| formula | theory | remark | result |
|---|---|---|---|
| P43212 ZnP2(001) on an Ima2 Ca2Al2O5(010) substrate | r2SCAN+rVV10 | - | work of interfacial separation 1.09 J/m^2; minimum interfacial distance 1.93 angstrom; interfacial dipole 0.147 eV |
| R-3m BaTiF6(01-12) on a R-3m SrZrN2(10-14) substrate | r2SCAN+rVV10 | - | work of interfacial separation 0.761 J/m^2; minimum interfacial distance 2.30 angstrom; interfacial dipole 0.821 eV |
| P-3m1 CaCd2As2(10-11) on Pnma SrH2(011), fit 2 | r2SCAN+rVV10 | - | work of interfacial separation 0.737 J/m^2; minimum interfacial distance 1.86 angstrom; interfacial dipole 0.764 eV |
| Fm-3m K2Te(110) on an Ama2 Sr2SnS4(100) substrate, fit 2 | r2SCAN+rVV10 | - | work of interfacial separation 0.480 J/m^2; minimum interfacial distance 3.07 angstrom; interfacial dipole 0.792 eV |
| P6/mmm TaB2(10-11) on a Fm-3m Cu(110) substrate | r2SCAN+rVV10 | - | work of interfacial separation 2.92 J/m^2; minimum interfacial distance 1.96 angstrom; work function of TaB2 minus that of Cu -0.0177 eV |
| Fm-3m PbSe(100) on an I-42d MgSiAs2(101) substrate | r2SCAN+rVV10 | - | work of interfacial separation 0.682 J/m^2; minimum interfacial distance 2.50 angstrom; interfacial dipole -0.345 eV |
| P4/nmm SrHBr(001) on a Fm-3m KCl(100) substrate | r2SCAN+rVV10 | - | work of interfacial separation 0.314 J/m^2; minimum interfacial distance 3.08 angstrom; interfacial dipole 1.59 eV |
| F-43m SiGe(110) on F-43m CdSe(110) | r2SCAN+rVV10 | - | work of interfacial separation 1.03 J/m^2; minimum interfacial distance 2.32 angstrom |
| Fd-3m LiZn(111) on I4/mmm TaNi2(110) | r2SCAN+rVV10 | - | work of interfacial separation 2.77 J/m^2; minimum interfacial distance 2.37 angstrom; work function of LiZn minus that of TaNi2 -1.99 eV |
| P63/mmc LiNbO2(0001) on a Cmcm Ta3N5(001) substrate | r2SCAN+rVV10 | - | work of interfacial separation 1.99 J/m^2; minimum interfacial distance 1.91 angstrom; interfacial dipole -2.27 eV |
| Imm2 Cu2SnTe3(010) on I4/mcm Nb5Ge3(110) | r2SCAN+rVV10 | - | work of interfacial separation 2.23 J/m^2; minimum interfacial distance 2.39 angstrom; work function of Cu2SnTe3 minus that of Nb5Ge3 0.729 eV |
| Cmcm CaAg(001) on a P31c Si3N4(10-10) substrate | r2SCAN+rVV10 | this method failed a lab check: work of separation | work of interfacial separation 2.72 J/m^2 |
| Ni(001) deposited on CeO2(111) | r2SCAN+rVV10 | this method failed a lab check: a work of adhesion's change between two substrates | work of separation (WoS) 2.00 J/m^2; interfacial work of adhesion (bounded above by 2γ of the metal) 2.00 J/m^2; Young contact angle θ_Y 108 ° |
| I4/mmm Rb2HgO2(101) on a C2/c BiVO4(110) substrate | r2SCAN+rVV10 | - | work of interfacial separation 0.530 J/m^2; minimum interfacial distance 2.28 angstrom; interfacial dipole -2.06 eV |
| Pnma Pd3B(001) on a P63/mmc WB2(0001) substrate | r2SCAN+rVV10 | - | work of interfacial separation 4.28 J/m^2; minimum interfacial distance 2.16 angstrom; work function of Pd3B minus that of WB2 0.109 eV |
| P-421m BaS3(100) on a P63/mmc WSe2(0001) substrate | r2SCAN+rVV10 | - | work of interfacial separation 0.245 J/m^2; minimum interfacial distance 3.10 angstrom; interfacial dipole 0.0513 eV |